DFT results

According to RPBE//rev-vdW-DF2, the reaction CHOH* → CH* + OH* on Ir(111) precovered with 7.8 CH per nm² (slab cell with a surface area of 1.03 nm²) has an activation barrier from the adsorbed reactant of 0.94 eV, a reverse activation barrier from the separately adsorbed products of 0.84 eV and an energy of the transition state less that on the clean surface, both relative to the gas of 0.69 eV. At the RPBE//rev-vdW-DF2 level, CH2NH2(ads) → CH2(ads) + NH2(ads) on mixed-terminated (Al/Rh) RhAl(110) shows an activation barrier from the adsorbed reactant of 1.23 eV. According to rev-vdW-DF2, the reaction Al(hfac)(CH3)2* → Al(hfac)(CH3)* + CH3* on Rh(111) (hfac: hexafluoroacetylacetonate) (remark: this method missed its lab check; a bond is so stretched that an adsorbate may be little more than its pieces; the barrier may be far too high, as the path may not begin at the reactant's lowest pose; the path may not begin at the reactant's pose) has an activation barrier from the adsorbed reactant of 0.36 eV. At the RPBE//rev-vdW-DF2 level, the reaction AlFI* → AlI* + F* on Al-terminated Al3Ta(110) shows an activation barrier from the adsorbed reactant of 0.63 eV. At the rev-vdW-DF2 level, CCCCC(ads) → CCC(ads) + C2(ads) on mixed-terminated (Ni/Si) NiSi(111) (remark: this method missed its lab check; the surface itself rearranges) shows an activation barrier from the adsorbed reactant of 1.19 eV. According to optB88-vdW//rev-vdW-DF2, the surface reaction CH3CH(CH2)NC(CH3)NCH(CH3)CH3_ads → CH3CH(CH3)NC(CH3)NC(CH2)CH3_ads + H_ads on CoSi(100), Co/Si termination (remark: the same calculation in rev-vdW-DF2 missed its lab check; the barrier may be too low, as DFT didn't follow the whole path) has an activation barrier from the adsorbed reactant of 0.89 eV. According to optB88-vdW//rev-vdW-DF2, the surface step SiH2OC(CH3)(CHC(CH3)(O))* → SiHOC(CH3)(CHC(CH3)(O))* + H* on the Ni(111) surface (remark: the same calculation in rev-vdW-DF2 missed its lab check) has an activation barrier from the adsorbed reactant of 0.02 eV. According to RPBE//rev-vdW-DF2, the dissociation of TaNF3* into TaNF2* and F* on N-terminated ε-TaN(10-11) has an activation barrier from the adsorbed reactant of 0.21 eV. According to RPBE//rev-vdW-DF2, the reaction AlH(N(CH3)2)2* → Al(N(CH3)2)2* + H* on Al/Sc-terminated Al3Sc(111) has an activation barrier from the adsorbed reactant of 0.35 eV and an energy of the transition state relative to the gas-phase reactant of -0.58 eV. According to optB88-vdW//rev-vdW-DF2, the surface reaction POF3_ads → PF3_ads + O_ads on single-crystal Ru(0001) (remark: the same calculation in rev-vdW-DF2 missed its lab check) has an activation barrier from the adsorbed reactant of 0.00 eV and an energy of the transition state relative to the gas-phase reactant of -0.95 eV. According to rev-vdW-DF2, the reaction Mo(CH3C(CH2)(CH3)N)((CH3)3CN)(N(CH3)2)2* → Mo((CH3)3CN)(N(CH3)2)2* + CH3C(CH2)(CH3)N* on Mo(111) (remark: this method missed its lab check; further bonds break past the saddle) has an activation barrier from the adsorbed reactant of 0.24 eV. At the rev-vdW-DF2 level, the reaction Cu(acac)2* → Cu(CH3C(O)CHC(CH2)O)(acac)* + H* on Al-terminated θ-CuAl2(001) precovered with 15.9 Al per nm² (1.83 nm² cell, acac: acetylacetonate) (remark: this method missed its lab check on clean surfaces' barriers; a bond is so stretched that an adsorbate may be little more than its pieces; an adsorbed state may be short-lived; it may split as it lands) shows an activation barrier from the adsorbed reactant of 1.25 eV.